DFT results

According to harmonic transition-state theory on RPBE//rev-vdW-DF2, the bond-breaking step CH3CH(CH3)OH* → CH3CH(CH3)O* + H* on chlorine-precovered rhodium (111), 6.0 Cl nm⁻² (in-plane cell area 1.01 nm²) (remark: may be too fast, as any rise to the separated fragments isn't counted; the reactant is unbound in this method, so this means little) has a 200 °C forward rate constant, log10(k/s⁻¹) of 0.8, a 300 °C forward rate constant, log10(k/s⁻¹) of 2.9 and a 400 °C forward rate constant, log10(k/s⁻¹) of 4.3. According to HSE, an O vacancy with 2 N in place of 2 O beside it near the interface of amorphous Al2O3 on amorphous InGaZnO4 (5.1 Å into the amorphous Al2O3 from interface 1) (remark: one site in one model; the defect moves or rebonds away from this site; an unsure charge correction; this method missed its lab check) has a (+6/+5) charge transition level above the VBM of amorphous InGaZnO4 of 1.14 eV. At the r2SCAN+rVV10 level, the reaction O-H* + O-Al(NMe2)2* → (O)2Al(NMe2)* + HNMe2 (later ligand exchange; following O-H* + Al(NMe2)3 → O-Al(NMe2)2* + HNMe2; the grafted Al is bonded to one O and one OH of the surface) on amorphous SiO2 with a surface OH density of 4.1 nm⁻² (in-plane supercell area of 1.45 nm²) (remark: may be largely strain; one patch of a glass that a learned potential made) shows a d_Al–O (newly formed bond, final state) of 1.77 Å. According to harmonic transition-state theory on optB88-vdW//rev-vdW-DF2, the elementary step CH3OH* → CH3* + OH* on the Mo(321) surface precovered by acetylacetonate (1.8 per nm²) (1.67 nm² cell, acac: acetylacetonate) (remark: the same calculation in rev-vdW-DF2 missed its lab check on clean surfaces' barriers; the layer has a lower arrangement that the search missed; the program warned about an electronic state; any barrier to entering the layer is left out) has a log10(reaction probability per collision from the gas) at 300 °C, site blocking by the layer ignored of -0.1.